DFT (r2SCAN) run on common salt [Fm-3m], sheared along [11-2] on (111), cell otherwise free to relax finished: length of the most stretched Na–Cl bond at 17.5% shear strain = 2.933 Å, length of the most stretched Na–Cl bond at 21% shear strain = 2.970 Å, length of the most stretched Na–Cl bond at 24.5% shear strain = 3.010 Å
HSE06 ΔSCF on r2SCAN+rVV10 geometries run on pristine monoclinic ZrO2(001), C atom (in C2H5S; bonded to 3 H and C) of reacted EtSH (split into C2H5S (on Zr) and H (on O)), adsorption density 0.93 nm⁻² (remark: its lab check passed, but had no case like this; the surface is metastable, as it has a lower form; other products may be lower) finished: C 1s BE (vs. E_vac of the adsorbate-free surface, one-point calibration to experiment) = 289.96 eV